## RhOs3Te8 in R-3, (10-11) surface, slab: large
the study of adsorption in BEEF-vdW (on RPBE's structures) results
standard deviation of the hydrogen adsorption energy over the BEEF-vdW ensemble: 0.08 eV
standard deviation of the oxygen adsorption energy over the BEEF-vdW ensemble: 0.28 eV
BEEF-vdW ensemble standard deviation of E_ads(H) − E_ads(O): 0.26 eV

## RbZr4TaO2N4 in P-6m2
r2SCAN results
G-modulus: 106 GPa
elastic modulus: 269 GPa